When Ga substituting for Zn (site 3 of 3) in CdZnTe2 (space group P3m1) (1 in 9) is calculated with r²SCAN, the calculated widest gap in the density of states around EF is 0.730 eV and the calculated E_gap (HOMO-LUMO) is 0.000 eV.
In the lab, HfTiO4 (orthorhombic, Pbcn) shows an optical gap of 3.42 eV (nanostructure, nanocrystalline sputtered film, allowed indirect transition, optical transmission). When a neutral Hf interstitial in HfTiO4 (space group Pmc21) (24-atom cell) is calculated with PBEsol, the calculated widest gap in the density of states around EF is 3.078 eV and the calculated E_gap (HOMO-LUMO) is 0.098 eV.
We ran r²SCAN on Cd2SSe (space group P3m1) and found that its calculated widest gap in the density of states around EF is 1.232 eV and its calculated E_gap (HOMO-LUMO) is 1.232 eV.
We ran PBE on delafossite copper indium oxide (space group R-3m) and found that its calculated widest gap in the density of states around EF is 0.254 eV and its calculated E_gap (HOMO-LUMO) is 0.254 eV.
When a neutral missing Sn atom (site 1 of 3) in Sn3GeO8 (space group Pmmm) (supercell of 24 atoms) is calculated with HSEsol, the calculated widest gap in the density of states around EF is 0.467 eV, the calculated E_gap (HOMO-LUMO) is 0.000 eV, the total spin magnetic moment of the cell is 4 Bohr magnetons and the maximum spin magnetic moment on a single atom is 0.583 Bohr magnetons.
We ran r²SCAN on neutral interstitial H in GeSi2 (space group C2/m) (supercell of 36 atoms) and found that its calculated widest gap in the density of states around EF is 0.460 eV and its calculated E_gap (HOMO-LUMO) is 0.000 eV.
When an Ag dopant on a Mg site (site 2 of 2) in Zn5Mg2O7 (space group R3m) (1 out of 6) is calculated with HSE06, the calculated widest gap in the density of states around EF is 1.601 eV, the calculated E_gap (HOMO-LUMO) is 0.844 eV, the total spin magnetic moment of the cell is 1 Bohr magnetons and the maximum spin magnetic moment on a single atom is 0.366 Bohr magnetons.
When CsGaS2-mC16 (space group C2/c) is calculated with PBE0@PBE, the calculated widest gap in the density of states around EF is 4.783 eV and the calculated E_gap (HOMO-LUMO) is 4.783 eV.